Within r2SCAN, CsCl-type GdAl (Pm-3m, no. 221) is found to have a formation energy of -0.40 eV/atom.
Within r2SCAN, MgTaNi4 (F-43m) is found to have a formation energy of -0.20 eV/atom.
Within r2SCAN, orthorhombic yttrium silver germanide (Y2Ag2Ge3) (Cmcm, no. 63) is found to have a formation energy of -0.57 eV/atom.
monoclinic KY(SeO4)2 (C2/m, no. 12) was studied in r2SCAN, where its formation energy equals -1.69 eV/atom.
Within r2SCAN, Co2PdGe2 (P4/mbm) is found to have a formation energy of -0.08 eV/atom.
monoclinic Hf4V2C3S3 (C2/c, no. 15) was studied in r2SCAN, where its formation energy equals -1.24 eV/atom.
monoclinic In-Ga-Sn compound In5Ga6Sn (C2/m, no. 12) was studied in r2SCAN, where its formation energy equals 0.12 eV/atom.
Within r²SCAN+rVV10, rhombohedral Na4BiSb3Te8 (R-3m, no. 166) is found to have a formation energy of -0.56 eV/atom.
CaYAgTe3 (Cmcm) was studied in r²SCAN+rVV10, where its formation energy equals -1.34 eV/atom.
tetragonal barium gallium molybdenum oxide (Ba2GaMoO6) (I4/mmm, no. 139) was studied in r²SCAN+U, where its formation energy equals -2.62 eV/atom.
Within r²SCAN+U, rhombohedral manganese rhenium fluoride (MnReF6) (R-3, no. 148) is found to have a formation energy of -2.59 eV/atom.
rhombohedral Ba-Pd-Cu compound Ba2Pd2Cu15 (R-3m, no. 166) was studied in r2SCAN, where its formation energy equals -0.02 eV/atom.
Within r2SCAN, CsCl-type TbMg is found to have a formation energy of -0.11 eV/atom.
orthorhombic barium manganese scandium telluride (Ba2MnScTe5) (Cmc21, no. 36) was studied in r²SCAN+rVV10, where its formation energy equals -1.44 eV/atom.
Within r2SCAN, Ni2Pt5Si (Pbam) is found to have a formation energy of -0.32 eV/atom.
orthorhombic barium beryllium arsenide (Ba2BeAs2) (Ibam, no. 72) was studied in r²SCAN+rVV10, where its formation energy equals -1.11 eV/atom.
orthorhombic Ta-Nb-W compound TaNb2W2 (Cmcm, no. 63) was studied in r2SCAN, where its formation energy equals -0.05 eV/atom.
monoclinic (HBr)(HI) (Cm, no. 8) was studied in r²SCAN+rVV10, where its formation energy equals -0.12 eV/atom.
Within r²SCAN+rVV10, triclinic C15H12AgF3N4O3S (P-1, no. 2) is found to have a formation energy of -0.32 eV/atom.
Rb2NaFeF6 (Fm-3m) was studied in r²SCAN+U, where its formation energy equals -2.98 eV/atom.
Within r2SCAN, Sc2Rh5AlB2 (P4/mbm) is found to have a formation energy of -1.01 eV/atom.
Within r2SCAN, hilgardite-type Eu2B5O9Cl is found to have a formation energy of -2.83 eV/atom.
monoclinic lithium thallium zirconium selenide (LiTlZrSe3) (P21/m, no. 11) was studied in r²SCAN+rVV10, where its formation energy equals -1.25 eV/atom.
Within r2SCAN, hexagonal niobium indium tin carbide (Nb4InSnC2) (P-6m2, no. 187) is found to have a formation energy of -0.50 eV/atom.